Simulation summary

PET-OMat-S (machine-learned potential) gives YTi2Ir2 (I4/mmm) a formation energy per atom of -0.84 eV atom⁻¹.
MACE-MPA-0 (machine-learned potential) predicts that NpAl2 (Fd-3m) has a formation energy per atom of -0.15 eV atom⁻¹.
rVV10 gives Cu2InSn (Amm2) (remark: doubtful: it includes the strain energy of another functional's geometry) a formation energy per atom of 0.06 eV atom⁻¹.
SCAN+rVV10 gives AuAg (P2_1/m) a formation energy per atom of -0.09 eV atom⁻¹. When Ag0.5Au0.5 (alloy, Fm-3m) is measured, the formation enthalpy is -0.95 kcal/mol, or -0.0412 eV/atom (solid solution).
TPSS gives SrSO3 (P2_1/m) a formation energy per atom of -2.17 eV atom⁻¹. As measured, SrSO3 (phase not stated) has a formation enthalpy of -1177 kJ/mol (298 K).
DFT (LDA) gives NbAs2 (C2/m) (initial symmetry C2/m) (remark: doubtful: it includes the strain energy of another functional's geometry) a formation energy per atom of -0.58 eV atom⁻¹.
DFT-r2SCAN predicts that In4Ga2P3As3 (P3m1) has a formation energy per atom of -0.38 eV atom⁻¹.
vdW-DF-cx gives TiIr2Al5 (I4/mmm) a formation energy per atom of -0.65 eV atom⁻¹.